Calculated properties

Compound  Space group  Case  Method  Remark  Result
YAG (YAG)  -  Ag at the Al position (Ag_{Al}), on the 16a site with 6 O neighbours at a mean 1.92 Å  HSE06 hybrid DFT  less sure for a partly filled d or f shell; the host's gap may be too narrow  double donor level (+1/+2) above E_v 0.76 eV; double donor level (+1/+2) below E_c 5.52 eV; donor level (0/+1) above E_v 1.33 eV; donor level (0/+1) below E_c 4.95 eV; acceptor level (-1/0) above E_v 2.59 eV; acceptor level (-1/0) below E_c 3.70 eV
2D SnGeS2 (SnS prototype), top Ge+S, bottom Sn+S  -  in a form with the cell's two metals shifted opposite ways, on the polar form's lattice  r2SCAN meta-GGA  not checked against measurements  energy difference ΔE relative to the polar phase 175.49 meV per 4-atom cell
an N dangling bond (backed by three Ga) with added H near the interface of Si3N4 on the polar faces of GaN  -  1.0 Å into the GaN from interface 2, the N face, (000-1), of GaN against Si3N4  HSE06 hybrid DFT  one site in one model; the defect moves or rebonds away from this site; a lower structure may be missing; not checked against measurements  binding energy (bound if positive) versus interstitial H at a depth of 4.9 Å in GaN, Fermi energy at mid-gap of GaN 1.40 eV; binding energy of H (positive for bound) referenced to the H interstitial 4.9 Å deep in GaN, E_F at the conduction-band minimum of GaN 1.40 eV
zinc-blende GaP  F-43m  vacancy of P, net spin 1 μB at charge -2 and 0 μB at charge -3  HSE06 hybrid DFT  one charge is never the lowest (negative U); the same atoms are lower as another defect; other motions may carry the capture; the carrier changes its orbital on the way; such barriers missed their lab check, and real ones can be far lower  non-radiative hole-capture barrier by Marcus theory, starting from charge state -3 1.42 eV
bare MgO(100)  -  ordered monolayer of the thiol C6H6S (R-SH → RS* + H*, R = phenyl, H* on a surface anion), 4.55 molecules per nm², 2 per cell  r2SCAN+rVV10 on rev-vdW-DF2 geometries  not checked against measurements; protons moved, so the layer isn't quite the equation's product  reaction energy per molecule relative to the uncoated surface and gas-phase molecules (negative = favorable) -0.99 eV
thermal Ru ALD on a Ru(10-15) surface with Ru(EtBz)(CHD) as precursor followed by O3 and finally H2  -  doses: 10 Pa for 2 s then 100 Pa for 10 s then 100 Pa for 10 s, with 5 s purges, PhEt: ethylbenzene, chd: 1,3-cyclohexadiene  a mean-field microkinetic model on r2SCAN+rVV10//rev-vdW-DF2 (worse than guessing on published processes)  this model missed its lab check; every site acts as a step edge in the model; the precursor already loosens a ligand as it lands; the model has no sink for the precursor's carbon, so any that stays limits growth; the window has gaps  lower bound of the atomic layer deposition temperature window, scanned over 50–400 °C 50 °C
the gas-phase dissociative ionization e⁻ + Ge(allyl)Cl3 → GeCl3⁺ + allyl + 2 e⁻  -  -  CCSD(T)//ωB97X-D3(BJ)  not checked against measurements  0 K thermochemical limit for the reaction 11.24 eV
HZO  Pc  Si–vacancy complex (Si_{Hf}–Vac_{O}), polar orthorhombic phase, Hf and Zr in alternate (001) planes, charge -1, spin 1/2, on the O site with 2 Hf and 1 Zr at a mean 2.11 Å, about C1 symmetry, nucleus: O with 1 Hf at 2.02 Å and 2 Zr at 2.03 to 2.10 Å, 3.1 Å from the atom with the most spin  HSE06 hybrid DFT  -  local p-channel spin population (PAW-sphere projection) 0.005 electrons
Al(CH2CHCH2)I* → Al(CH2CHCH2)* + I* on the Al-terminated Ni2Al3(10-11) surface  -  -  r2SCAN+rVV10//rev-vdW-DF2  the same calculation in rev-vdW-DF2 missed its lab check  activation barrier relative to the adsorbed reactant 0.15 eV
beryllium in place of an tungsten atom in amorphous W39Si23N38  -  mean over sites  RPBE on r2SCAN geometries  not checked against measurements; a learned potential made the glass; sites were chosen for an easy hop of the host's atom  E_m into a neighbouring V_W 0.45 eV
O migration toward the Si/Ti-terminated (0001) face of Ti5Si3 from just beneath it  -  the most weakly bound atom of an adsorbed layer of 4.2 O atoms/nm² (2 per cell), with the others left on the surface, from its most stable site 2.15 to 4.3 Å deep to that up to 2.15 Å deep  RPBE on rescaled rev-vdW-DF2 geometries  not checked against measurements; run without spin, though it may be magnetic  overall barrier height excluding zero-point energy 2.71 eV
Au on Si's site with added H near the interface of SiO2 on Si(001)  -  3.6 Å into the Si from interface 1  HSE06 hybrid DFT  one site in one model; not checked against measurements  ΔE_pass (molecular H2 reference, E_F at Si midgap, negative if exothermic) -0.13 eV
a-In–Ga–Zn–O with cation ratio In:Ga:Zn = 2:2:1  -  O atom (of a hydroxyl; neighbours Ga at 1.93 Å (which has 4 O), Zn at 2.05 Å (4 O), In at 2.24 Å (6 O); H at 0.980 Å; 0.98 Å from the defect) at interstitial H (charge +1; as a hydroxyl; nearest metals Ga at 2.4 Å, Zn at 2.6 Å, In at 2.7 Å, Ga at 2.8 Å and In at 2.9 Å)  LAK with a full core hole on r2SCAN geometries  such values missed their lab check; a learned potential made the glass  E_onset(with defect) − E_onset(without defect) for the same atom's O K-edge absorption 2.61 eV; O K-edge XAS centroid shift vs. the same atom in the defect-free structure 0.97 eV
Se-substituted 3C-SiC (F-43m, 1.56% of the C sublattice, dopant concentration 7.6×10²⁰ cm⁻³)  -  periodic array of neutral dopants, at the undoped r2SCAN lattice, no spin-orbit coupling  TASK on r2SCAN geometries  not checked against measurements  Fermi energy measured from the bottom of the conduction band for rigid filling of the undoped host bands with as many electrons 0.688 eV; rigid-band density of states at the Fermi level of the undoped host at the same electron concentration 3.7e+21 per eV per cm³
amorphous In-Ga-Zn oxide (In:Ga:Zn = 1:3:2)  -  O atom (bonded to 1 In and 2 Ga; 2.96 Å from the defect) at interstitial H (charge -1; as H on metal; nearest metals In at 1.9 Å, Ga at 1.9 Å, Zn at 2.0 Å, Ga at 3.1 Å and Ga at 3.3 Å)  LAK on r2SCAN geometries  such values missed their lab check; a learned potential made the glass; usually not the lowest form at this charge  oxygen-17 quadrupolar coupling C_Q -2.19 MHz
a-HfOF2  -  reaction Hf* + 4 F* + CO(g) → Hf vacancy + HfF4(CO)(g) at a top Hf atom (originally bonded to 6 F), 1.39 nm² cell  HSE06-D3(BJ)//r2SCAN+rVV10  not checked against measurements; one site of one small amorphous model  ΔE_rxn per atom removed (overall reaction) 2.23 eV